{"formula": "a-InGaZnO4 at a low density of 5.53 g/cm³", "case": "O atom (bonded to 1 In and 2 Ga; 3.50 Å from the defect) at an O vacancy holding one H (charge +1; as H on metal; the missing O was bonded to 2 In and 1 Ga; nearest metals In at 2.1 Å, In at 2.2 Å, Ga at 2.9 Å, Zn at 3.8 Å and Zn at 4.1 Å)", "xc": "r²SCAN", "remark": "not checked against measurements; a learned potential made the glass; without the cell's charged background, about 0.2 eV higher per unit of positive charge; with the core hole its sign may differ", "initial-state O 1s binding energy relative to the average for oxygen in the defect-free film [eV]": 0.07, "initial-state ΔBE(O 1s) vs. the same atom without the defect [eV]": -0.06}